formula & system & functional & remark & ¹⁷O C_Q [MHz] \\
\hline
Ga-Zn-O in the amorphous phase (Ga:Zn at. ratio 5:1) & O atom (bonded to 3 Ga; to 3 Ga and 1 Zn without the defect; 2.86 Å from the defect) at an O vacancy holding one H (charge +1; as H on metal; the missing O was bonded to 3 Ga; nearest metals Ga at 1.8 Å, Ga at 1.8 Å, Ga at 2.0 Å, Zn at 2.9 Å and Ga at 3.0 Å) & LAK on r2SCAN geometries & such values missed their lab check; a learned potential made the glass & 4.54 \\
amorphous In-Zn oxide (In:Zn = 1:3) & O atom (bonded to 4 Zn at 1.94 to 2.04 Å), defect-free, quenched sample 7 & LAK on r2SCAN geometries & such values missed their lab check; a learned potential made the glass & -1.53 \\